Simulation summary

Tl2SCl4Br2 (space group I4/mmm, #139) | HSE06 | K0: 14 GPa